Computed values

| Crystal | Symmetry | Method | ΔEf [eV atom⁻¹] |
|---|---|---|---|
| B4 Fe1 Mg1 | Cmmm, orthorhombic | DFT (r2SCAN) | -0.2 |
| Ni3 Rh8 | C2/m, monoclinic | DFT (r2SCAN) | 0.0 |
| Al2 Fe1 Se4 | I-4, tetragonal | DFT (r2SCAN) | -0.8 |
| Au2 Ba6 Ir1 Pd1 | R3, rhombohedral | DFT (r2SCAN) | -0.5 |
| C4 Mn3 O12 Tl1 | R32, rhombohedral | r2SCAN+U | -1.7 |
| C2H5AgN2O5 | P21 | r2SCAN+rVV10 | -0.5 |
| K3IrF7 | Cm | DFT (r2SCAN) | -2.5 |
| Ba1 Cu1 Rh1 | P-6m2, hexagonal | DFT (r2SCAN) | -0.1 |
| Ag2 P1 Rb1 S4 | I-42m, tetragonal | r2SCAN+rVV10 | -0.6 |
| Pd2 Si2 Zn1 | C2/m, monoclinic | DFT (r2SCAN) | -0.4 |
| Cs1 S4 Tl1 Y2 | P-6m2, hexagonal | r2SCAN+rVV10 | -2.0 |
| Fe1 Ga1 Ir1 Zr1 | F-43m, cubic | DFT (r2SCAN) | -0.5 |
| FePd4Cu3 | P4/mmm | DFT (r2SCAN) | -0.2 |
| Mn1 O8 P2 Sn1 | P2_1/m, monoclinic | r2SCAN+U | -2.3 |
| CePd6Bi | P4/mmm | DFT (r2SCAN) | -0.5 |
| Pb3HgBr6 | P21/m | r2SCAN+rVV10 | -0.9 |